First-principles data

Compound, Space group, Method, Electric field gradient Vzz at the Ca site [10²¹ V/m²], Field-gradient asymmetry (Vxx − Vyy)/Vzz at the Ca nucleus, Highest nuclear quadrupole resonance frequency of calcium-43 [MHz], Quadrupole coupling constant CQ of ⁴³Ca [MHz]
calcium diantimonide, P21/m, r2SCAN+rVV10, 0.88, 0.37, 0.18, 0.87